Within r²SCAN, an orthorhombic AcO$_{6}$Sc$_{2}$Tm(001) slab in #26 is found to have a surface energy of 1.28 J m-2.